LDA gives an atomically thin sheet of monoclinic ScAgBr₄ (scandium silver bromide) [P2/m, monoclinic] (2 layers) an E_vac − E_VBM of 6.19 eV.
LDA gives the CsCl-type MnRh(110) surface (16.7 Å film) a surface energy of 2.41 J/m^2.
PBE predicts that the (100) surface of tetragonal In₂AlAs₃ (indium aluminum arsenide) [I4̄m2, tetragonal] (8.4 Å film) (remark: doubtful: it includes the strain energy of another functional's geometry) has a surface energy of 0.51 J/m^2.
LDA gives the (11-20) surface of Zn2SSe [P3m1] (7.7 Å film) an E_vac − E_VBM of 6.11 eV.